DFT results

| Compound | Symmetry | System | measured | Theory | Remark | Result |
|---|---|---|---|---|---|---|
| ordered Sn1.5Si1.5N4 | P-6 | point defect O(N) (next to 3 Si), 1/16 substitution | - | DFT-PBEsol | - | substitution energy E_sub -0.87 eV |
| CdAs | Pbca | (001) surface, 12.3 Å film | - | DFT-PBE | - | electron affinity χ 4.10 eV |
| ZrBr4 | P2/c | - | - | PET-MAD-S 1.6+D3(BJ) (machine-learned potential) | - | atomic volume 32.1 Å³ per atom |
| ordered Ta0.5Nb0.5Co2 | F-43m | neutral point defect V(Ta), supercell of 24 atoms | - | DFT-PBE | - | mean density of states in a window of roughly ±0.4 eV centred on E_F 1.466 states/eV per atom; degree of spin polarisation around E_F -10.97 %; maximum spin magnetic moment on a single atom 0.469 Bohr magnetons |
| alpha′-Ag3In | Pm-3m | (111) slab, slab thickness = 4.8 Å | - | DFT-PBE | doubtful | mean density of states in a window of roughly ±0.2 eV centred on E_F 0.179 states/eV per atom |
| ordered Sn0.25Si0.75 | R-3m | neutral point defect V(Si) (next to 1 Si and 3 Sn), 32-atom supercell, Si-rich conditions | - | DFT (r2SCAN) | - | formation energy 1.56 eV |
| chalcopyrite LiInTe2 | - | (110) slab, slab thickness = 9.2 Å | bulk LiInTe2 (chalcopyrite, I-42d): band gap = 1.46 eV | HSE06@PBE | - | calculated smallest valence-to-conduction band gap at the same k-point 2.382 eV |
| dhcp Co | P63/mmc | (0001) slab, slab thickness = 14.1 Å | - | DFT-PBE | - | mean NN distance 2.443 Å; geometric slab thickness excluding atomic radii 12.02 Å; closest atom–atom distance 2.421 Å |
| Ge1 O8 Si1 Ta1 Y1 | I-4 | - | - | SevenNet-0 (machine-learned potential) | - | enthalpy of formation -2.67 eV atom⁻¹ |
| Au2 Cu1 | P-3m1 | (0001) slab, slab thickness = 13.3 Å | - | EAM (force field) | - | surface energy γ 1.19 J m-2 |
| Al2 Ga1 In1 O8 Si1 | Cm | - | - | DFT-PBE | - | hole effective mass (harmonic mean over directions) 2.945 mₑ; enthalpy of mixing ΔH_mix from the C2/m end members Ga2Al2SiO8 and In2Al2SiO8 15.54 meV per atom |
| Al2 Cl3 Ga2 P3 | - | slab cut parallel to the (100) plane, about 10 Å thick, orientation given in the ordered crystal's axes, with arsenic in place of the outermost phosphorus | - | DFT-PBEsol | - | mean NN distance 2.359 Å; thickness excluding van der Waals radii 8.898 Å; d_NN between a substituted site and the rest of the film 2.434 Å |
| Mg1 Mn1 Mo2 N4 | P-3m1 | (11-20) slab, slab thickness = 4.3 Å | - | DFT-PBEsol | - | mean density of states in a window of roughly ±0.2 eV centred on E_F 0.566 states/eV per atom; degree of spin polarisation around E_F -41.33 %; maximum spin magnetic moment on a single atom 2.116 Bohr magnetons |
| In2GaAs2Sb | Imm2 | - | - | DFT (r2SCAN) | - | calculated smallest valence-to-conduction band gap at the same k-point 0.158 eV |
| rock-salt AlAs | - | (001) slab, slab thickness = 13.1 Å | - | LDA (VWN) | doubtful | mean density of states in a window of roughly ±0.2 eV centred on E_F 0.416 states/eV per atom |
| CrMn2O6 | - | sheet | - | DFT-PBE | - | cell length a 5.020 Å; thickness excluding van der Waals radii 1.909 Å |
| TlInS2-II | - | (11-20) slab, slab thickness = 3.8 Å | - | PET-MAD-S 1.6 (machine-learned potential) | - | surface energy γ 0.21 J m-2 |
| WC-type NbN | P-6m2 | - | NbN (phase not stated): formation enthalpy = -235.1 kJ/mol (298 K) | DFT-PBEsol | doubtful: it includes the strain energy of another functional's geometry | enthalpy of formation -1.37 eV atom⁻¹ |
| Al1 In2 P3 | Cc | (010) slab, slab thickness = 10.5 Å | - | PBEsol+D3(BJ) | - | VBM depth below vacuum 5.34 eV |
| Se6 Ti1 Zr2 | - | neutral point defect V(Zr) in a sheet, supercell of 36 atoms | - | DFT-PBE | doubtful: the moment doesn't fit the electron count, so bands are partly filled on this k-mesh | net μ_spin per cell 1.5 Bohr magnetons; maximum spin magnetic moment on a single atom 0.138 Bohr magnetons |
| Hf1 O4 Si1 | Cmmm | - | Hf1 O4 Si1 (hafnon, zircon type, I41/amd): density = 7 g/cm³ | DFT-PBEsol | - | cell length a 6.330 Å; b 6.502 Å; c 2.945 Å; density ρ 7.414 g/cm³; mean NN distance 1.848 Å; mean Si–neighbor distance (6 nearest neighbors) 1.841 Å |
| Mg2TiGeO6 | R3 | neutral Cu interstitial, 40-atom cell, from the pure elements | - | MACE-MPA-0 (machine-learned potential) | - | formation energy 3.10 eV |
| Al1 In2 Sb3 | P3m1 | (11-20) slab, slab thickness = 6.7 Å | - | DFT-PBE | - | VBM depth below vacuum 4.63 eV |
| Hg1 Pb2 S4 Sn1 | P2/m | - | - | DFT-PBE | - | mean density of states in a window of roughly ±0.4 eV centred on E_F 0.152 states/eV per atom; highest zone-center phonon frequency of the computed cell 228.6 cm⁻¹ |